{"compound": "BaGa2Se4", "space_group": "Cccm", "system": "Ga vacancy", "method": "r2SCAN+rVV10 with HSE06 band edges", "transition level above valence band (-1/-2) [eV]": 1.80, "transition level below conduction band (-1/-2) [eV]": 1.01, "transition level above valence band (-2/-3) [eV]": 2.01, "transition level below conduction band (-2/-3) [eV]": 0.80}
{"compound": "Sm(SeO3)Cl", "space_group": "Pnma", "system": "S_Cl", "method": "r2SCAN with HSE06 band edges", "remark": "4f levels left out", "transition level above valence band (+2/+1) [eV]": 1.82, "transition level below conduction band (+2/+1) [eV]": 4.22, "transition level above valence band (+1/0) [eV]": 1.85, "transition level below conduction band (+1/0) [eV]": 4.20, "transition level above valence band (0/-1) [eV]": 2.59, "transition level below conduction band (0/-1) [eV]": 3.45}
{"compound": "HfO2", "space_group": "Pca21", "system": "La on Hf's site next to Si on Hf's site", "method": "HSE06", "transition level above valence band (0/-1) [eV]": 1.09, "transition level below conduction band (0/-1) [eV]": 4.99}
{"compound": "YOF", "space_group": "Pnma", "system": "F on O's site", "method": "HSE06", "remark": "further charges may be stable", "transition level above valence band (+1/-1) [eV]": 5.60, "transition level below conduction band (+1/-1) [eV]": 1.05}
{"compound": "GeSi2O6", "space_group": "C2/c", "system": "N_O, site (0.11, 0.3, 0.15), multiplicity 8, Wyckoff letter f", "method": "r2SCAN with HSE06 band edges", "remark": "further charges may be stable", "transition level above valence band (0/-1) [eV]": 3.56, "transition level below conduction band (0/-1) [eV]": 3.07}
{"compound": "ZrMo2O8", "space_group": "C2/m", "system": "Cl_O, lattice site 4i, frac. coords [0.39, 0, 0.63]", "method": "HSE06", "transition level above valence band (+1/0) [eV]": 3.35, "transition level below conduction band (+1/0) [eV]": 1.08, "transition level above valence band (0/-1) [eV]": 4.24, "transition level below conduction band (0/-1) [eV]": 0.19}
{"compound": "2H-WSe2", "system": "N_Se", "method": "HSE06", "remark": "at or just beyond a band edge in HSE06", "transition level above valence band (+1/0) [eV]": -0.05, "transition level below conduction band (+1/0) [eV]": 1.50}
{"compound": "SiC", "space_group": "P3m1", "system": "Al_Si, Wyckoff site 1b, x = 1/3, y = 2/3, z = 0.2", "experiment": "SiC (6H, P63mc): defect level above the valence band = 0.257 eV (for Al, acceptor, optical ionisation energy); SiC (phase not stated): defect level above the valence band = 0.25 eV (for Al, acceptor)", "method": "r2SCAN with HSE06 band edges", "remark": "further charges may be stable", "transition level above valence band (0/-1) [eV]": 0.32, "transition level below conduction band (0/-1) [eV]": 2.31}
{"compound": "PdSe2O5", "space_group": "C2/c", "system": "Li_i", "method": "HSE06", "remark": "further charges may be stable", "transition level above valence band (+1/0) [eV]": 2.01, "transition level below conduction band (+1/0) [eV]": 0.84}
{"compound": "Ba4Sb6O19", "space_group": "I23", "system": "Cl_O, Wyck. 2a, frac. coords. 0 0 0", "method": "DD-RSH-CAM", "transition level above valence band (+1/0) [eV]": 4.23, "transition level below conduction band (+1/0) [eV]": 0.05}
{"compound": "Al4C2SeS", "space_group": "I-4", "system": "V_Al", "method": "DD-RSH-CAM", "transition level above valence band (+3/+2) [eV]": 0.47, "transition level below conduction band (+3/+2) [eV]": 2.15, "transition level above valence band (+2/+1) [eV]": 0.99, "transition level below conduction band (+2/+1) [eV]": 1.63, "transition level above valence band (+1/-1) [eV]": 1.36, "transition level below conduction band (+1/-1) [eV]": 1.26}
{"compound": "low quartz (SiO2)", "system": "(V_O + F_O) complex", "method": "r²SCAN", "remark": "F_O–v_O(+3) may not be converged", "transition level above valence band (+3/+1) [eV]": 1.07}